Simulation summary

When an O atom (neighbours In at 2.04 Å (which has 6 O), In at 2.07 Å (6 O), In at 2.12 Å (6 O)) in amorphous In-Ga-O with In:Ga = 3:1 (defect-free, quenched sample 3, 1 eV broadening, energy scale calibrated to ZnO's measured peak) is calculated with LAK with a full core hole on r²SCAN geometries (remark: not checked against measurements; a learned potential made the glass), the peak cross-section of the O K-edge absorption (1st of 2 peaks) is 0.94 Mb and the peak cross-section of the O K-edge absorption (2nd of 2 peaks) is 0.70 Mb.
We ran LC-ωPBE-D3(BJ)/SMD//B3LYP-D4 on hydrolytic Si–N scission mediated by aqueous H3PO4 in a Si(NH2)3-NHSi(OH)3 cluster representing silicon nitride (3 further explicit waters, etchant at 1 mol/L, an alternative to the lowest path found, associative path) (remark: this method missed its lab check; ωB97M-V's Si-N barriers are far below those from measured etch rates) and found that its Gibbs energy barrier at 25 °C (largest rise from the reactants or any minimum reached first) is 54.1 kJ/mol.
When monoclinic (P21/c) ZrO2 with Ca on 6.25% of the cation sites and compensating vacancies on 3.12% of the O sites (clamped to the polar phase's (001) plane at -2% biaxial strain, in its own lowest orientation, one quasi-random Zr30Ca2O62 cell) is calculated with r²SCAN+rVV10 (remark: the monoclinic phase is strongly distorted), the mean Born effective charge of Ca is 2.51 e, the mean Born effective charge of Zr is 5.25 e and the mean Born effective charge of O is -2.62 e.
When layer of H adatoms on the Si-terminated (111) surface of CoSi2 (1.12 nm² cell) is calculated with rev-vdW-DF2 (remark: lies above a mixture of thinner and denser layers in rev-vdW-DF2), the work function (8.1 per nm²) is 4.48 eV and the mean Bader charge per adsorbate (8.1 per nm²) is -0.44 e.